With r²SCAN, we obtain for LiGaGe (F4̄3m, #216) a ρ of 4.73 g/cm3, an energy above the lowest-energy combination of other phases of 47 meV/atom and a cohesive energy of the solid of 3.05 eV/atom. In experiments on LiGaGe (hexagonal, P63mc), the density is 4.84 g/cm³ (from lattice constants).

Calculations on NH₃Br (Cm, #8) with HSE yield a calculated bandgap energy of 4.72 eV.